Computed values

La8PtZn2 (C2/m)
functional: r²SCAN
formation energy from the elements: -0.35 eV/atom

SnRbP (P6$_3$mc, hexagonal)
functional: r²SCAN+rVV10
formation energy from the elements: -0.45 eV/atom

Ag$_2$SbTe (Amm2, orthorhombic)
functional: r²SCAN
formation energy from the elements: 0.06 eV/atom

ScLa$_2$K$_3$Te$_6$ (C2/m, monoclinic)
functional: r²SCAN+rVV10
formation energy from the elements: -1.64 eV/atom